DFT (r2SCAN) run on CsAs₃O₈ (space group P3̄, trigonal) finished: lattice thermal conductivity along the most conductive direction at 300 K (BTE, r2SCAN) = 3.16 W/m·K
DFT (r2SCAN) run on La₃GaO₆ (space group Cmc2₁, orthorhombic) finished: lattice thermal conductivity along the most conductive direction at 300 K (BTE, r2SCAN) = 3.94 W/m·K
r2SCAN+rVV10 run on ZnIn₂Te₄ (space group I4̄, tetragonal) finished: lattice thermal conductivity along the most conductive direction at 300 K (BTE, r2SCAN) = 3.60 W/m·K
DFT (r2SCAN) run on La₃ScO₆ (space group R3̄, rhombohedral) finished: lattice thermal conductivity along the most conductive direction at 300 K (BTE, r2SCAN) = 5.57 W/m·K
DFT (r2SCAN) run on KYTe2 (space group R-3m) finished: lattice thermal conductivity along the most conductive direction at 300 K (BTE, r2SCAN) = 3.82 W/m·K
DFT (r2SCAN) run on CdHfO3 (space group R-3), temperature: 300 finished: lattice thermal conductivity along the most conductive direction at 300 K (BTE, r2SCAN) = 7.52 W/m·K, κ_L (avg., isotopically pure, 300 K, r2SCAN-BTE) = 7.04 W/m·K, 4-phonon to total scattering rate ratio for heat-carrying modes (phonon BTE, r2SCAN, 300 K) = 7.4 %, phonon mean free path at which the normalized cumulative κ_L reaches 0.5 (BTE with r2SCAN, T = 300 K) = 73.8 nm, lattice contribution to the thermal conductivity along a at 300 K (Boltzmann transport, r2SCAN functional) = 7.52 W/m·K, lattice contribution to the thermal conductivity along b at 300 K (Boltzmann transport, r2SCAN meta-GGA) = 7.52 W/m·K
DFT (r2SCAN) run on MgAl2SiN4 (space group I-42m) finished: lattice thermal conductivity along the most conductive direction at 300 K (BTE, r2SCAN) = 125.68 W/m·K
r2SCAN+rVV10 run on Ga₂AlSb₃ (space group I4̄m2, tetragonal) finished: lattice thermal conductivity along the most conductive direction at 300 K (BTE, r2SCAN) = 39.97 W/m·K
DFT (r2SCAN) run on anatase (TiO₂) finished: lattice thermal conductivity along the most conductive direction at 300 K (BTE, r2SCAN) = 11.93 W/m·K
r2SCAN+rVV10 run on SrSc2S4 (space group Pnma) finished: lattice thermal conductivity along the most conductive direction at 300 K (BTE, r2SCAN) = 6.51 W/m·K
DFT (r2SCAN) run on Hf7TiO16 (space group P1) finished: lattice thermal conductivity along the most conductive direction at 300 K (BTE, r2SCAN) = 5.47 W/m·K
DFT (r2SCAN) run on MgIn₂S₄ (space group Fd3̄m, cubic) finished: lattice thermal conductivity along the most conductive direction at 300 K (BTE, r2SCAN) = 6.68 W/m·K
DFT (r2SCAN) run on geikielite (MgTiO3) (space group R-3) finished: lattice thermal conductivity along the most conductive direction at 300 K (BTE, r2SCAN) = 12.30 W/m·K, r2SCAN isotope effect P = (κ_pure − κ_nat)/κ_nat on the lattice thermal conductivity at 300 K = 1.13 %
DFT (r2SCAN) run on CaFe2O4-type SrY₂O₄ finished: lattice thermal conductivity along the most conductive direction at 300 K (BTE, r2SCAN) = 7.11 W/m·K
DFT (r2SCAN) run on SrCd₄O₅ (space group I4/m, tetragonal) finished: lattice thermal conductivity along the most conductive direction at 300 K (BTE, r2SCAN) = 4.94 W/m·K
r2SCAN+rVV10 run on Mg₃P₂ (space group P4₂/nmc, tetragonal) finished: lattice thermal conductivity along the most conductive direction at 300 K (BTE, r2SCAN) = 5.08 W/m·K